First-principles data

- PtAgCu2 [P2/m]: GGA-PBEsol ΔE_f 0.00 eV per atom
- VNbTi2Si4 [Pmmm]: r²SCAN ΔE_f -0.43 eV per atom
- NbCuS3 [R-3]: r²SCAN ΔE_f -0.81 eV per atom
- HfTaRu2O8 [C2/m]: GGA-PBEsol (remark: doubtful) ΔE_f -2.14 eV per atom
- Pt2Sn5 [R-3m]: BEEF-vdW (remark: doubtful: it includes the strain energy of another functional's geometry) ΔE_f -0.27 eV per atom
- GaPdU [P-62m]: SevenNet-0 (machine-learned potential) ΔE_f -0.40 eV per atom
- Fe2Pd8Ga [C2/m]: BEEF-vdW (remark: doubtful: it includes the strain energy of another functional's geometry) ΔE_f -0.17 eV per atom
- Ta3HfC3Si [R3m]: DFT-LDA (remark: doubtful: it includes the strain energy of another functional's geometry) ΔE_f -0.66 eV per atom
- Ag2CdGeSe3Te [Cm]: GGA-PBEsol ΔE_f -0.21 eV per atom
- BaRh3Sn2 [P6/mmm]: MS0 (remark: doubtful: it includes the strain energy of another functional's geometry) ΔE_f -0.60 eV per atom
- In3AgSb2Te2 [P-4m2]: PET-MAD-S 1.6 (machine-learned potential) ΔE_f -0.30 eV per atom
- CuSe2F [C222_1]: r²SCAN (remark: doubtful: it includes the strain energy of another functional's geometry) ΔE_f -0.66 eV per atom
- Zn2Ni4TiGe [Immm]: r²SCAN ΔE_f -0.30 eV per atom
- ZnAg2La4Mg [R-3m]: GGA-PBEsol ΔE_f -0.18 eV per atom
- MgGeTl2In2O8 [Cm]: GAM (remark: doubtful: it includes the strain energy of another functional's geometry) ΔE_f -1.15 eV per atom
- HgPb4Se5 [R-3m]: r²SCAN ΔE_f -0.55 eV per atom
- ZnCd3SeTe3 [P3m1]: r²SCAN ΔE_f -0.59 eV per atom
- AlPtCoTi [Pmma]: GGA-PBEsol ΔE_f -0.67 eV per atom
- Cu2ZrSi [P6_3/mmc]: MACE-MPA-0 (machine-learned potential) ΔE_f -0.37 eV per atom
- Fe3V [Pm-3n]: MS-B86bl (remark: doubtful) ΔE_f -0.09 eV per atom
- CuSiO3 [R3c]: r²SCAN ΔE_f -1.83 eV per atom
- MoK2OCl5 [I4mm]: HSE (remark: doubtful: it includes the strain energy of another functional's geometry) ΔE_f -1.65 eV per atom
- Ag2MnSnS4 [I-4]: DFT-LDA (remark: doubtful: it includes the strain energy of another functional's geometry) ΔE_f -0.31 eV per atom
- Ga2In5SbN8 [P3m1]: DFT-LDA (remark: doubtful: it includes the strain energy of another functional's geometry) ΔE_f -0.31 eV per atom